Calculated properties

hexagonal MnAl5(10-10) surface (P-62m, No. 189), 8.1 Å film by DFT-PBEsol -> work function 3.77 eV
In2GaN3 (P-3m1), (10-10) surface, 11.0 Å film by DFT-PBEsol -> work function 5.07 eV
V2Mo13 (P-1), (110) surface, 8.3 Å film by DFT-PBEsol -> work function 3.92 eV
Sc2AlN3, thin film exposing the (100) face, about 11 Å thick ({211} on the underlying cubic axes), with Ga for the outermost Sc by DFT (r2SCAN) -> work function 4.74 eV
tetragonal Cs2NbCl4I2(100) surface (I4/mmm, No. 139), 11.6 Å film by DFT-PBEsol -> work function 4.27 eV
hexagonal KBaBi(10-10) surface (P6_3/mmc, No. 194), 10.5 Å film by vdW-DF2 -> work function 3.74 eV
monoclinic YNiZn3(100) surface (P2_1/m, No. 11), 12.1 Å film by DFT-PBEsol -> work function 3.51 eV
RuCoNiAl, (100) film, about 7 Å thick by hybrid DFT (HSE06) (remark: doubtful) -> work function 4.46 eV
monoclinic Ca2Zn3Al(010) surface (Cm, No. 8), 6.7 Å film by DFT (r2SCAN) -> work function 3.68 eV
monoclinic Ba8Pt3Pd2(110) surface (C2/m, No. 12), 22.9 Å film by BEEF-vdW (remark: doubtful: the differences between the cells may be largely numerical noise or rounding) -> work function 2.53 eV
tetragonal Sc4Ru3Si(110) surface (P4/mmm, No. 123), 11.4 Å film by hybrid DFT (HSE06) -> work function 4.06 eV
monoclinic La2NiAu2(010) surface (C2/m, No. 12), 4.0 Å film by DFT (r2SCAN) -> work function 2.50 eV
trigonal La3Bi2Te(11-20) surface (P-3m1, No. 164), 4.6 Å film by DFT (r2SCAN) -> work function 2.96 eV
tetragonal InSn2Sb(110) surface (I-42d, No. 122), 9.3 Å film by DFT (LDA) (remark: doubtful: the k-mesh, or the interpolation on it, may be too coarse) -> work function 4.34 eV
YbF3, thin film exposing the (010) face, about 10 Å thick, with H for the outermost F by DFT-PBEsol -> work function 6.42 eV
monoclinic MoRu6(100) surface (C2/m, No. 12), 8.4 Å film by WC -> work function 4.20 eV
hexagonal ScAu5(10-10) surface (P-62m, No. 189), 4.3 Å film by SG4 -> work function 4.80 eV
orthorhombic Ti5Ge(100) surface (Cmmm, No. 65), 5.8 Å film by hybrid DFT (HSE06) -> work function 3.82 eV
PrB4 (P4/mbm), (100) surface, 3.6 Å film by DFT-PBEsol -> work function 2.91 eV
HfTaS3Se (Pm), sheet, 3 layers by rVV10 (remark: doubtful) -> work function 5.29 eV
tetragonal Fe4Pt3Ni(110) surface (P4/mmm, No. 123), 3.8 Å film by HSEsol (remark: doubtful: the cells may be in different spin or electronic states, so their differences needn't come from the stated change) -> work function 4.90 eV
orthorhombic Ag2SiTe3(010) surface (Imm2, No. 44), 19.4 Å film by mBEEF -> work function 4.94 eV
tetragonal TiMo2Al2(100) surface (P4/mbm, No. 127), 10.1 Å film by DFT-PBEsol -> work function 4.34 eV
hexagonal Ta2MoCrN4(11-20) surface (P-6m2, No. 187), 7.1 Å film by DFT-PBEsol -> work function 4.16 eV
tetragonal SrPd2GaSn(100) surface (P4/nmm, No. 129), 4.6 Å film by DFT (LDA) -> work function 3.32 eV
rhombohedral Ti2V2W3(10-11) surface (R-3m, No. 166), 7.5 Å film by DFT (r2SCAN) -> work function 3.66 eV
CoNiAs (F-43m), (110) surface, 3.8 Å film by DFT (LDA) -> work function 5.03 eV
orthorhombic MgPd6Zn5(010) surface (Cmmm, No. 65), 18.4 Å film by DFT-PBEsol -> work function 4.49 eV
orthorhombic ordered Ta0.5Nb0.5W3(010) surface (Imm2, No. 44), 11.2 Å film by r2SCAN+SOC -> work function 4.78 eV
orthorhombic NbPtGe(010) surface (Pnma, No. 62), 3.9 Å film by DFT (r2SCAN) -> work function 4.44 eV
tetragonal V4CrCo(110) surface (P4/mmm, No. 123), 8.2 Å film by DFT-PBEsol -> work function 4.69 eV
Sc2TeSe (R-3m), (11-20) surface, 13.8 Å film by r2SCAN+D3(BJ) -> work function 3.20 eV